First-principles data

Task: estimate the optB88-vdW//r²SCAN+rVV10 result for the reaction [C5H8O2]H* + RuO4 → [C5H8O2]ORuO2(OH)* at a full inhibitor layer of pivalic acid (bound by tBuCOOH + NH2* → C5H9O2* + NH3; 3.4 per nm²), less one molecule per cell, on amorphous Si3N4 film surface with NH2 and NH site densities of 4.3 and 4.3 nm⁻², respectively (1.16 nm² periodic slab model) (remark: not checked against measurements; an unconfirmed saddle; its edge-sharing tetrahedra may be unusually reactive; one patch of a glass that a learned potential made; the slab has a lower form).
Answer: apparent barrier (transition state vs. separated reactants) 0.47 eV and ETS − EIS, with the adsorbed state as initial state (IS) 1.30 eV

Q: What does ωB97M-V//r²SCAN+rVV10 give for the reaction O-H* + HfCpCl3 → O-HfCl3* + CpH (HfCpCl3 = trichloro(cyclopentadienyl)hafnium) at a full inhibitor layer of acetic acid (bound by AcOH + OH* → C2H3O2* + H2O; 3.4 per nm²), less one molecule per cell, on OH-terminated amorphous SiO2 (4.1 OH nm⁻²) (1.45 nm² periodic slab model) (remark: not checked against measurements; one patch of a glass that a learned potential made; the slab has a lower form)?
A: The apparent barrier (transition state vs. separated reactants) is 0.51 eV, the ETS − EIS, with the adsorbed state as initial state (IS) is 1.53 eV, the increase in TS energy caused by the inhibitor, relative to the uninhibited surface, each at its best site is 0.39 eV, the reaction energy before product desorption, relative to the separated reactants is -0.96 eV and the energy of the separated products relative to the separated reactants is -0.73 eV.

Task: estimate the r²SCAN+rVV10 result for the reaction [C2H3O2]* + HfCl4 → Cl* + [C2H3O2]HfCl3* at a full inhibitor layer of acetic acid (bound by AcOH → C2H3O2* + ½ H2; 7.6 per nm²) on bare ruthenium(0001) (1.57 nm² periodic slab model) (remark: not checked against measurements).
Answer: apparent barrier (transition state vs. separated reactants) 1.01 eV and ETS − EIS, with the adsorbed state as initial state (IS) 1.38 eV

Q: What does r²SCAN+rVV10 give for the reaction Ru(EtCp)2 → C14H17Ru* + H* (by C-H scission; Ru(EtCp)2 = bis(ethylcyclopentadienyl)ruthenium) at a full inhibitor layer of pyridine (bound by pyridine → C5H4N* + ½ H2; 4.7 per nm²), less one molecule per cell, on bare copper(111) (1.48 nm² periodic slab model) (remark: not checked against measurements; an unconfirmed saddle)?
A: The apparent barrier (transition state vs. separated reactants) is 1.16 eV, the ETS − EIS, with the adsorbed state as initial state (IS) is 2.06 eV and the increase in TS energy caused by the inhibitor, relative to the uninhibited surface, each at its best site is 1.20 eV.

Task: estimate the rev-vdW-DF2//r²SCAN+rVV10 result for the reaction MoO2Cl2 → MoO2Cl* + Cl* at a full inhibitor layer of diethyl sulfide (bound by Et2S → C2H5S* + C2H5*; 2.2 per nm²), less one molecule per cell, on clean (100) surface of TiN (1.78 nm² periodic slab model) (remark: not checked against measurements; from a constrained structure, not a true saddle).
Answer: apparent barrier (transition state vs. separated reactants) -2.66 eV, ETS − EIS, with the adsorbed state as initial state (IS) 1.21 eV and increase in TS energy caused by the inhibitor, relative to the uninhibited surface, each at its best site 0.59 eV

Q: What does r²SCAN+rVV10 give for the reaction [C5H4N]* + Hf(NMe2)4 → NMe2* + [C5H4N]Hf(NMe2)3* (Hf(NMe2)4 = tetrakis(dimethylamido)hafnium) at a full inhibitor layer of pyridine (bound by pyridine → C5H4N* + ½ H2; 4.7 per nm²), less one molecule per cell, on bare tungsten(110) (1.48 nm² periodic slab model) (remark: not checked against measurements; from a constrained structure, not a true saddle; the true top may be higher)?
A: The apparent barrier (transition state vs. separated reactants) is 0.06 eV and the ETS − EIS, with the adsorbed state as initial state (IS) is 1.21 eV.

Q: What does rev-vdW-DF2//r²SCAN+rVV10 give for the reaction GeH4 → GeH3* + H* (with the H going to the surface's O) on OH-terminated amorphous Al2O3 (7.2 OH nm⁻²) (1.11 nm² periodic slab model) (remark: r2SCAN+rVV10 missed its lab check on barriers; one patch of a glass that a learned potential made; the slab has a lower form)?
A: The apparent barrier (transition state vs. separated reactants) is 1.11 eV.

Task: estimate the r²SCAN+rVV10 result for the reaction MoF6 → MoF5* + F* on non-crystalline RuO2 skin on Ru(0001) carrying 3.8 OH groups per nm² (native oxide of ruthenium, modelled) (1.57 nm² periodic slab model) (remark: this method missed its lab check on barriers; a lower path may exist; a structure isn't fully relaxed; one patch of a glass that a learned potential made; the saddle may be that of another motion).
Answer: apparent barrier (transition state vs. separated reactants) -0.85 eV

Q: What does optB88-vdW//r²SCAN+rVV10 give for the reaction O-H* + Hf(NMe2)4 → O-Hf(NMe2)3* + HNMe2 (Hf(NMe2)4 = tetrakis(dimethylamido)hafnium) at a full inhibitor layer of acetic acid (bound by AcOH + OH* → C2H3O2* + H2O; 4.1 per nm²), less one molecule per cell, on OH-terminated amorphous TiO2 (4.1 OH nm⁻²) (1.46 nm² periodic slab model) (remark: not checked against measurements; from a constrained structure, not a true saddle; one patch of a glass that a learned potential made)?
A: The apparent barrier (transition state vs. separated reactants) is -1.44 eV and the increase in TS energy caused by the inhibitor, relative to the uninhibited surface, each at its best site is 0.73 eV.

Q: What does PBE0-D3(BJ) on r²SCAN+rVV10 geometries give for the reaction Si-CH3 + HF → Si-F + CH4 of one molecule with one Si-CH3 bond in porous organosilicate glass (SiCOH) with a CH3:Si ratio of 2:3 (Si27C18O45H54 model) (arithmetic mean across 3 typical bonds) (remark: barely checked against measurements; the glass is a bond-switching model; probably about 0.2 eV too low, to judge by coupled cluster on molecules)?
A: The ETS (vs. free gas + empty glass) is 1.60 eV and the energy barrier relative to the most stable pre-reaction complex at the bond is 1.93 eV.

Task: estimate the optB88-vdW//r²SCAN+rVV10 result for the reaction [C4H9S]* + MoCl5 → Cl* + [C4H9S]MoCl4* at a full inhibitor layer of butanethiol (bound by BuSH → C4H9S* + ½ H2; 5.9 per nm²) on bare molybdenum(110) (1.54 nm² periodic slab model) (remark: not checked against measurements; from a constrained structure, not a true saddle; the top may be a constrained point on the way into the layer).
Answer: apparent barrier (transition state vs. separated reactants) 1.51 eV

Q: What does optB88-vdW//r²SCAN+rVV10 give for the reaction C6H6N* + H2O → aniline + OH* at a full inhibitor layer of aniline (bound by aniline + OH* → C6H6N* + H2O; 3.6 per nm²) on OH-covered wurtzite CoO(0001) (5.7 bridging OH/nm²) as a model for the native oxide on Co (1.40 nm² periodic slab model) (remark: r2SCAN+rVV10 missed its lab check on layers' densities and losses; this method nearly closes the oxide's gap)?
A: The apparent barrier (transition state vs. separated reactants) is -0.59 eV, the reaction energy before product desorption, relative to the separated reactants is -0.63 eV, the energy of the separated products relative to the separated reactants is 0.50 eV, the reaction energy from the separated reactants to the separated products, with the surface annealed is 0.13 eV and the byproduct desorption energy, E_des is 1.12 eV.

Task: estimate the rev-vdW-DF2//r²SCAN+rVV10 result for the reaction O-H* + HfCp(NMe2)3 → O-Hf(C5H5)(NMe2)2* + HNMe2 (HfCp(NMe2)3 = (cyclopentadienyl)tris(dimethylamido)hafnium) at a full inhibitor layer of 3-hexyne (bound by hexyne + H* → C6H11*; 2.5 per nm²), less one molecule per cell, on OH-terminated amorphous HfO2 (6.7 OH nm⁻²) (1.19 nm² periodic slab model) (remark: not checked against measurements; one patch of a glass that a learned potential made).
Answer: apparent barrier (transition state vs. separated reactants) -0.16 eV, ETS − EIS, with the adsorbed state as initial state (IS) 0.82 eV and increase in TS energy caused by the inhibitor, relative to the uninhibited surface, each at its best site 1.24 eV

Q: What does rev-vdW-DF2 on r²SCAN+rVV10 geometries give for the reaction Si-N + HF → Si-F + H-N of one molecule with one Si-N bond in amorphous SiBCN with 8% H (modelled as Si28B24N54C8H10) (at one 1.74 Å bond picked as typical, with the attacked Si bonded to 4 N, and the leaving N to 1 B and 2 Si at angles of 116° and 121° to the bond) (remark: barely checked against measurements; the glass is a bond-switching model; other bonds change too; this glass's gap and easiest reactions may be those of defects; probably about 0.2 eV too low, to judge by coupled cluster on molecules; the attacked bond doesn't fully break)?
A: The ETS (vs. free gas + empty glass) is 0.78 eV and the energy barrier relative to the most stable pre-reaction complex at the bond is 0.62 eV.

Q: What does rev-vdW-DF2//r²SCAN+rVV10 give for the reaction O-[C4H13NSi]* + HfCl4 → O-HfCl3* + [C4H13NSi]Cl at a full inhibitor layer of bis(dimethylamino)dimethylsilane (bound by SiMe2(NMe2)2 + 2 H* → SiC4H13N* + C2H7N; 2.0 per nm²), less one molecule per cell, on native oxide of tungsten, modeled as amorphous WO3 with 4.1 OH per nm² (1.46 nm² periodic slab model) (remark: not checked against measurements; one patch of a glass that a learned potential made; the product isn't quite the equation's)?
A: The apparent barrier (transition state vs. separated reactants) is 1.41 eV, the ETS − EIS, with the adsorbed state as initial state (IS) is 3.14 eV and the reaction energy before product desorption, relative to the separated reactants is -0.37 eV.